The B-H pair (B_Be–H_i) in bromellite (beryllium oxide) (charge -4, C1 symmetry) was studied in RPBE at r2SCAN's lattice (remark: the structure may be metastable in r2SCAN), where its boron–hydrogen bond distance in the defect center equals 1.163 angstrom.